DFT results

SnGeSeTe (space group Pmn21) was studied in optB86b-vdW (remark: doubtful: it includes the strain energy of another functional's geometry), where its E_f equals -0.28 eV atom⁻¹.
Ti2MoNi (space group P4/mmm, no. 123) was studied in DFT-PBEsol, where its E_f equals -0.29 eV atom⁻¹.
TiCuGa2 (space group P4/mmm, no. 123) was studied in DFT-PBEsol, where its E_f equals -0.42 eV atom⁻¹.
Y2ScInN4 (space group P4mm, no. 99) was studied in PET-MAD-S 1.6 (machine-learned potential), where its E_f equals -1.51 eV atom⁻¹.